First-principles data

compound  case  functional  remark  increase in infrared intensity per cell (equivalent single line of the same height) [km/mol]
OH-terminated amorphous InGaZnO₄ (6.9 OH nm⁻²)  gain peak (mostly the O-H stretch of hydrogen-bonded OH bonded to Ga and In; the higher in wavenumber of 2 such) in the infrared difference spectrum (after less before, reacting groups only, field normal to the surface, 20 cm-1 line width) of the step O-H* + O-WF5* → (O)2WF4* + HF (earlier: WF6 binds at O-H and loses F as HF), 1.2 nm² cell  r2SCAN+rVV10  not checked against measurements; one small patch, and a learned potential made the glass; the product may have lower forms  47